- Li2TiWO6 in R3: PBEsol hole mass (harmonic mean over directions) 1.748 m_e, shear modulus (Hill average) 44.95 GPa, Young's modulus (Hill average) 116.2 GPa, elastic constant C11 231.8 GPa, elastic constant C12 103.4 GPa
- cubic KBH4 in F-43m, [110] axis strained uniaxially by -2%: WC hole mass (harmonic mean over directions) 1.426 m_e, energy relative to the unstrained cell 0.534 meV/atom, uniaxial stress, positive in tension -0.476 GPa
- Cs4TiGeCl12 in R-3m, pressurized to 4 GPa: PBE (remark: doubtful) hole mass (harmonic mean over directions) 1.473 m_e
- InI3, 2D slab: PBE (remark: doubtful) hole mass (harmonic mean over directions) 0.707 m_e
- Ca2TiMnO6 in Fm-3m: PBEsol (remark: not the ground state; doubtful) hole mass (harmonic mean over directions) 2.578 m_e
- ZrPtP2Cl2 in Pm: LAK hole mass (harmonic mean over directions) 0.149 m_e
- Hf2SnPtS8 in P2/m, under uniaxial strain of -2.4% in the [100] direction, other dimensions fixed: revPBE hole mass (harmonic mean over directions) 0.641 m_e
- MnSe2O6 in P21/c, +1.5% uniaxial strain along [001]: LAK hole mass (harmonic mean over directions) 2.913 m_e, largest spin moment on one atom 2.892 μB
- MgAl2O4 in R3m, -1.5% biaxial strain in the (0001) plane: PBE hole mass (harmonic mean over directions) 1.584 m_e, energy relative to the unstrained cell 6.192 meV/atom, mean in-plane stress, positive in tension -6.661 GPa
- LiLa4AgO8 in Cmmm: vdW-DF-cx hole mass (harmonic mean over directions) 1.475 m_e
- Al2B3N4P in Imm2: r2SCAN (remark: doubtful) hole mass (harmonic mean over directions) 0.413 m_e
- Ge3Si3N8 in C2, -3% biaxial strain in the (100) plane, other dimensions held: PBE (remark: doubtful) hole mass (harmonic mean over directions) 1.286 m_e
- BaPbSn2O6 in Amm2, -0.5% biaxial strain in the (001) plane: PBE+D3(BJ) (remark: doubtful) hole mass (harmonic mean over directions) 1.415 m_e
- Sc3TaO7 in C2221, (001) plane strained biaxially by -2%: PBE hole mass (harmonic mean over directions) 1.951 m_e, energy relative to the unstrained cell 8.291 meV/atom, mean in-plane stress, positive in tension -5.319 GPa
- tetragonal ZrOS in P4/nmm: PBE hole mass (harmonic mean over directions) 0.480 m_e
- GaAlN2 in Pmc21, -3% uniaxial strain along [010], other dimensions held: PBE hole mass (harmonic mean over directions) 0.660 m_e, energy relative to the unstrained cell 11.29 meV/atom, uniaxial stress, positive in tension -10.78 GPa
- willemite-II Si3N4, [001] axis strained uniaxially by +1.5%: PBE (remark: doubtful) hole mass (harmonic mean over directions) 1.361 m_e
- ordered MgSn0.5Si0.5N2 in I-4, [001] axis strained uniaxially by -0.8%: PBE hole mass (harmonic mean over directions) 1.076 m_e, energy relative to the unstrained cell 0.208 meV/atom, uniaxial stress, positive in tension -0.679 GPa
- MgCd3S2Te2 in P3m1, on the lattice of MgZn3S2Te2: PBE hole mass (harmonic mean over directions) 0.255 m_e
- ordered In0.5Ga0.25Al0.25N in P3m1, (0001) plane strained biaxially by +1%: PBEsol hole mass (harmonic mean over directions) 0.274 m_e, energy relative to the unstrained cell 2.289 meV/atom, mean in-plane stress, positive in tension 2.893 GPa
- ordered Cd2MnS1.5Se1.5 in P3m1: r2SCAN hole mass (harmonic mean over directions) 0.442 m_e, largest spin moment on one atom 4.462 μB
- BaHfO2S in P4mm: PBE (remark: doubtful) hole mass (harmonic mean over directions) 1.034 m_e
- GaScO3 in Cm: LDA (remark: doubtful) hole mass (harmonic mean over directions) 2.126 m_e
- La4Y2O9 in R3, +1% biaxial (0001) strain at constant perpendicular cell length: PBEsol (remark: doubtful) hole mass (harmonic mean over directions) 3.028 m_e